Simulation summary

Calculations on the substitutional Ag-S pair (both on Cu sites) in cubic Cu (space group Fm-3m) (supercell size: 108 sites) with DFT-r2SCAN yield a Ag-S distance (in the most stable configuration found) of 2.79 Å.